First-principles data

Compound & Space group & Functional & Volume [Å³ per atom] \\
\hline
Hg8S6TeSe & Pm & PET-MAD-S 1.6 (machine-learned potential) & 27.6 \\
In2Sc3P3N2 & C2/m & PBEsol & 16.7 \\